Q: What does HSE06 give for C_O with added H near the a-SiO2/a-InGaZnO4 interface (a-InGaZnO4 side of interface 1, d = 4.0 Å) (remark: one site in one model; a metastable level; the glass itself may hold the carrier; the passivant doesn't stay bonded at the defect; includes a wider rearrangement of the stack; an unsure charge correction; its depth differs with its charge; this method missed its lab check)?
A: The (+6/+5) charge transition level above the VBM of amorphous InGaZnO4 is 0.80 eV.